{"formula": "Ga2Ru2LuB", "sg": "P4/mmm, #123", "xc": "r2SCAN meta-GGA", "crystal density [g cm⁻³]": 9.561, "mean nearest-neighbor separation [Å]": 2.285, "unit-cell edge length a [Å]": 4.145, "unit-cell edge length c [Å]": 5.331, "avg. NN distance at the Lu site (2 neighbors) [Å]": 2.665}
{"formula": "ordered Sr2Zn0.5Cd0.5As2", "sg": "Cm, #8", "xc": "DFT (PBEsol)", "crystal density [g cm⁻³]": 5.064, "mean nearest-neighbor separation [Å]": 2.803, "unit-cell edge length a [Å]": 16.51, "cell length b [Å]": 4.364, "unit-cell edge length c [Å]": 7.539, "lattice angle β of the conventional cell [degrees]": 91.21}